crystal & space group & system & functional & result \\
\hline
Ru2Ir2Co & R3m & +1.5% strain applied along the [0001] axis & PET-OMat-S (machine-learned potential) & energy relative to the unstrained cell 4.714 meV/atom; uniaxial stress, positive in tension 7.232 GPa \\
MgZnGe2O6 & R3 & - & PBEsol & mean electron mass 0.28 m_e \\